| formula | space group | theory | ΔH<sub>f</sub> [eV per atom] |
|---|---|---|---|
| Ga<sub>5</sub>N<sub>2</sub>As<sub>3</sub> | I-4m2 | GGA-PBEsol | -0.18 |